Simulation summary

PET-OMat-S (machine-learned potential) run on NiTa2O6 (P-1), -1% biaxial strain in the (001) plane finished: energy relative to the unstrained structure = 1.334 meV atom⁻¹, mean biaxial stress (tension positive) = -1.647 GPa
PET-OMAD-S (machine-learned potential) run on Si₄Ge₃C (P4̄3m), under uniaxial strain of -1% in the [111] direction finished: energy relative to the unstrained structure = 0.571 meV atom⁻¹, σ_uniaxial (tensile > 0) = -1.206 GPa